crystalline AlCr on amorphous HfO2 with 2 O/nm² between them | r2SCAN meta-GGA (remark: a learned potential made the glass) | work function of the parted electrode 4.535 eV | unrelaxed work of separation 2.930 J/m²
Tl(0001)/Ca-terminated CaSnO3(010) interface | r²SCAN+rVV10 with HSE06 band edges | electron barrier 0.79 eV